{"compound": "C7H7BrO4", "space_group": "P-1, triclinic", "method": "SevenNet-0+D3(BJ) (machine-learned potential)", "remark": "without LO-TO splitting", "highest Γ-point phonon frequency [cm⁻¹]": 3437}